First-principles data

Compound  System  Functional  Remark  log10 of the net rate per site in s⁻¹ at 150 °C, for this reaction in the absence of competing ones  log10 of the net rate per site in s⁻¹ at 250 °C, for this reaction in the absence of competing ones  log10 of the net rate per site in s⁻¹ at 350 °C, for this reaction in the absence of competing ones
non-crystalline SiO<sub>2</sub> with 4.1 surface OH groups per square nanometer  reaction O-H* + Mo(NtBu)2(NMe2)2 → O-Mo(NtBu)2(NMe2)* + HNMe2 (Mo(NtBu)2(NMe2)2 = bis(tert-butylimido)bis(dimethylamido)molybdenum) at a full inhibitor layer of butylphosphonic acid (bound by BuPO3H2 + OH* → PC4H10O3* + H2O; 3.4 per nm²), less one molecule per cell,, lateral cell area 1.45 nm², under 10 Pa of gas  transition-state theory on optB88-vdW//r²SCAN+rVV10  not checked against measurements; a lower path may exist; one patch of a glass that a learned potential made; the slab has a lower form; with estimated vibrations  -8.6  -5.4  -4.6